Crystal, Case, Theory, Remark, ε(0/-2) − E_VBM (monoclinic HfO2) [eV]
Si on Hf's site near the interface of monoclinic HfO2(001) on amorphous SiO2, "in monoclinic HfO2, 1.3 Å from interface 1, at a 7-O coordinated site", HISS, one site in one model; the same calculation in HSE06 missed its lab check, 5.86